Calculated properties

* ErTaC2 (R-3m, #166): r²SCAN bulk modulus B0 229 GPa
* EuPd3O4 (Pm-3n, #223): r²SCAN bulk modulus B0 183 GPa